Computed values

[GGA-PBEsol] orthorhombic Ba5P4 (space group Cmce): heat of formation = -1.08 eV/atom
[GGA-PBEsol] tetragonal Re3Fe7Ni2Pd2 (space group P4mm): heat of formation = 0.06 eV/atom